DFT results

formula  space group  system  theory  result
La2Ni4P3  No. 119  -  AM05  average DOS within approximately ±0.4 eV of the Fermi level 0.419 states/eV per atom
Fe2Co3PdPt  No. 8  -  r²SCAN  average DOS within approximately ±0.4 eV of the Fermi level 0.803 states/eV per atom; DOS spin polarization near E_F -68.89 %; largest atomic spin magnetic moment 2.961 μB
rock-salt TiC  No. 225  Mg incorporated on the Ti sublattice, sublattice concentration 1/27  GGA-PBEsol  average DOS within approximately ±0.4 eV of the Fermi level 0.197 states/eV per atom
Ta2TiC3  P-3m1  neutral C vacancy (site 3 of 4), 48-atom cell  r2SCAN+SOC  average DOS within approximately ±0.4 eV of the Fermi level 0.299 states/eV per atom